Simulation summary

Ag₂O₃ (silver sesquioxide) [Fdd2], +3% strain along [001], no Poisson relaxation; HSE06 hybrid DFT; mean nearest-neighbor separation: 1.962 Å; minimum first-shell distance around Ag: 1.938 Å; maximum first-shell bond length around silver: 2.053 Å
Zn2TiSnO6 [R3], on the lattice of Zn2HfSnO6; HSE06 hybrid DFT; mean nearest-neighbor separation: 1.965 Å; Ti-site bond length averaged over the 6 nearest neighbours: 2.005 Å
MnGaGe [P4/nmm], +0.75% [110]/[001] shear strain; r2SCAN meta-GGA; mean nearest-neighbor separation: 2.524 Å; minimum first-shell distance around Mn: 2.600 Å; maximum first-shell bond length around manganese: 2.838 Å
chalcopyrite BeGeN₂, +2.4% biaxial strain parallel to (001), zero out-of-plane strain; r2SCAN meta-GGA; mean nearest-neighbor separation: 1.828 Å; minimum first-shell distance around N: 1.810 Å; maximum first-shell bond length around nitrogen: 1.882 Å
Cs₂K₂OIBr [I4mm], same cell size and shape as Cs₂Rb₂OIBr; r2SCAN meta-GGA; mean nearest-neighbor separation: 3.007 Å; K-site bond length averaged over the 2 nearest neighbours: 2.800 Å
Cu₃Ag₃Al₂ [P6̄2m], same cell size and shape as Au₃Ag₃Al₂; r2SCAN meta-GGA; mean nearest-neighbor separation: 2.737 Å; Cu-site bond length averaged over the 12 nearest neighbours: 2.852 Å
ScGaAl₂N₄ [P3m1], -1.5% strain along [0001], no Poisson relaxation; r2SCAN meta-GGA; mean nearest-neighbor separation: 1.919 Å; minimum first-shell distance around Sc: 2.002 Å; maximum first-shell bond length around scandium: 2.140 Å
InSbSe₃ [Cmc2₁], +3% strain along [100], no Poisson relaxation; r2SCAN+D3(BJ); mean nearest-neighbor separation: 2.739 Å; minimum first-shell distance around Se: 2.681 Å; maximum first-shell bond length around selenium: 3.082 Å
B2PSb [R3m], +4.5% biaxial strain in the (0001) plane, other dimensions held; r2SCAN meta-GGA; mean nearest-neighbor separation: 2.083 Å; minimum first-shell distance around P: 1.951 Å; maximum first-shell bond length around phosphorus: 2.182 Å
Sr₃Ca₅As₄ [C2], +3.38% [010]/[001] shear strain; r2SCAN meta-GGA; mean nearest-neighbor separation: 3.033 Å; minimum first-shell distance around As: 2.934 Å; maximum first-shell bond length around arsenic: 3.670 Å
Mo2CrMn3 [R-3m], +1% biaxial strain in the (0001) plane, other dimensions held; r2SCAN meta-GGA; mean nearest-neighbor separation: 2.475 Å; minimum first-shell distance around Cr: 2.350 Å; maximum first-shell bond length around chromium: 2.350 Å
Ga₅P₃As₂ [R3m], same cell size and shape as In₅P₃As₂; r2SCAN meta-GGA; mean nearest-neighbor separation: 2.563 Å; Ga-site bond length averaged over the 4 nearest neighbours: 2.593 Å
MgMoN₂ [P6₃/mmc], +1.6% strain along [112̄0], no Poisson relaxation; r2SCAN meta-GGA; mean nearest-neighbor separation: 2.126 Å; minimum first-shell distance around N: 2.118 Å; maximum first-shell bond length around nitrogen: 2.165 Å
Sc₂GeSb₂Te₇ [P3̄m1], +2% biaxial strain parallel to (0001), zero out-of-plane strain; r2SCAN+rVV10; mean nearest-neighbor separation: 2.971 Å; minimum first-shell distance around Te: 2.863 Å; maximum first-shell bond length around tellurium: 3.175 Å
MgTaCo₂ [P4/mmm], +1.6% biaxial strain parallel to (001), zero out-of-plane strain; r2SCAN meta-GGA; mean nearest-neighbor separation: 2.632 Å; minimum first-shell distance around Mg: 2.780 Å; maximum first-shell bond length around magnesium: 3.101 Å
LiNi2Au9 [P-3m1], on the lattice of LiPd2Au9; r2SCAN meta-GGA; mean nearest-neighbor separation: 2.816 Å; Ni-site bond length averaged over the 12 nearest neighbours: 2.866 Å
Ga₇NAs₆ [R3], same cell size and shape as Al₇NAs₆; r2SCAN meta-GGA; mean nearest-neighbor separation: 2.270 Å; d_avg (Ga site to first-shell neighbours): 2.316 Å
AcAgOS [P4/nmm], same cell size and shape as AcAgOSe; HSE06 hybrid DFT; mean nearest-neighbor separation: 2.603 Å; S-site bond length averaged over the 4 nearest neighbours: 2.727 Å
HfSnS₄ [P3̄m1], +1.5% biaxial strain parallel to (0001), zero out-of-plane strain; r2SCAN+D3(BJ); mean nearest-neighbor separation: 2.565 Å; minimum first-shell distance around Sn: 2.579 Å; maximum first-shell bond length around tin: 2.579 Å
Ba4SnSiSe8 [Pm], on the lattice of Ba4SnSiS8; r2SCAN meta-GGA; mean nearest-neighbor separation: 2.600 Å; d_avg (Se site to first-shell neighbours): 2.367 Å
RbAgPbF₆ [P312], same cell size and shape as CsAgPbF₆; r2SCAN meta-GGA; mean nearest-neighbor separation: 2.231 Å; Rb-site bond length averaged over the 6 nearest neighbours: 2.978 Å
ScInS3 [R3c], on the lattice of ScBiS3; r2SCAN meta-GGA; mean nearest-neighbor separation: 2.640 Å; In-site bond length averaged over the 6 nearest neighbours: 2.734 Å
Ba₂Li [I4/mcm], same cell size and shape as Ba₂Zn; DFT (PBEsol); mean nearest-neighbor separation: 3.519 Å; Li-site bond length averaged over the 10 nearest neighbours: 3.566 Å
AgIn₂ [Fm3̄m], same cell size and shape as CuIn₂; r2SCAN meta-GGA; mean nearest-neighbor separation: 2.728 Å; Ag-site bond length averaged over the 8 nearest neighbours: 2.728 Å